| formula | symmetry | case | method | remark | result |
|---|---|---|---|---|---|
| SnSi₅ | No. 44 | (010) slab, d_slab = 17.8 Å, hydrogen termination | DFT-PBE | - | calculated smallest direct gap 0.528 eV |
| CdHgSTe | No. 160 | Se_{Te}, substitution level 1/7 | DFT-PBEsol | - | substitution energy -0.43 eV |
| MoReS₄ | No. 8 | ultrathin sheet, number of layers: 2 | DFT-PBE | - | work function 4.26 eV |
| K₂AgInCl₆ | No. 225 | - | DFT (LDA) | - | bulk modulus 39 GPa |
| beta-BeO | - | (001) slab, 6.7 Å slab | DFT-PBEsol | - | mean distance to the nearest neighbour 1.580 Å; distance between the film's outermost nuclei 5.345 Å; shortest distance between two atoms 1.558 Å |
| Pd | Fm-3m | (111) surface, 6.7 Å film | DFT-PBEsol | - | density of states within about 0.2 eV of the Fermi level 2.423 states/eV per atom |
| Ba₂CdAs₂ | No. 36 | (100) slab, 4.6 Å slab | PET-OMat-S+D3(BJ) (machine-learned potential) | - | surface energy 0.68 J/m² |
| Ba₂HfPbO₆ | No. 123 | - | DFT (LDA) | - | calculated band gap 0.55 eV |
| Li₃AlGa₂S₆ | No. 5 | ultrathin sheet, number of layers: 2 | DFT (LDA) | - | electron affinity 4.73 eV |
| Cd₄Mg₂S₃Se₃ | No. 164 | As_{S} (next to 6 Mg), substitution level 1/9 | MACE-MPA-0 (machine-learned potential) | - | substitution energy 1.97 eV |
| Cs2CdSeSO6 | R3m | - | SevenNet-l3i5+D3(BJ) (machine-learned potential) | - | volume 18.5 Å³ per atom |
| HfZrTi2O8 | Cm | - | DFT-PBEsol | - | energy of formation -3.33 eV per atom |
| W₂S₃Se | No. 156 | neutral Va_{S} (site 3 of 3), supercell size: 24 atoms | PBE+D3(BJ) | - | mean outward shift of the defect site's first shell of neighbours -0.043 Å; largest shift of a host atom 0.049 Å |
| AgHF₂ | No. 166 | Mn_{Ag}, substitution level 1/8 | DFT-PBEsol | doubtful: the moment doesn't fit the electron count, so bands are partly filled on this k-mesh | net spin moment of the cell 5.089 μB; largest spin moment on one atom 4.180 μB |
| α-Si₃N₄ | - | Ga_{Si} (site 1 of 2), substitution level 1/12 | DFT (LDA) | doubtful | net spin moment of the cell 0.500 μB; largest spin moment on one atom 0.051 μB |
| MoPt₂ | No. 71 | - | DFT-PBEsol | - | energy of formation -0.40 eV per atom |